Calculated properties

According to r2SCAN, Sn substituting for Ge in Mn2FeGeN (space group I4/mcm) (1 out of 8) (remark: doubtful: it relaxed to a cell whose proportions differ from the given one's by over 8%) has a DOS near EF (about ±0.4 eV) of 0.589 states/eV per atom, a spin polarisation in the vicinity of the Fermi level of -59.60 %, a M_tot per cell of 73.87 μ_B and a maximum local spin moment of 3.309 μ_B. According to HSE06+D3, an ultrathin sheet of YHBrI (space group P63mc) (1-layer slab) has a vertical distance between the top and bottom atoms of 4.002 Å and a cell length a of 3.903 Å. At the PBEsol level, neutral Ru on the Ti site in K2TiRuO6 (space group Fm-3m) (supercell of 40 atoms) shows a DOS near EF (about ±0.4 eV) of 0.478 states/eV per atom. According to MGGAC, the (100) face of YPd2Au8 (space group C2/m) (21.6-Å-thick slab) has a vacuum work function of 4.68 eV. According to HSE06, Pb substituting for In in MgSc2In (space group Cmcm) (1 out of 12) has a DOS near EF (about ±0.4 eV) of 0.540 states/eV per atom. At the HSE06 level, Pt substituting for Li (next to 1 As, 3 Li and 2 Sb) in Cs2Li4AsSb (space group Pmm2) (1 out of 16) shows a substitutional energy of 0.82 eV. At the r2SCAN level, W substituting for Si in Co2FeSi (space group Fm-3m) (1 out of 8) shows a substitutional energy of 3.16 eV. At the r2SCAN level, a neutral Te vacancy (8-fold site) in CsMnTe2 (space group P-1) (32-atom supercell, referenced to the pure elements) shows an E_form of 0.86 eV.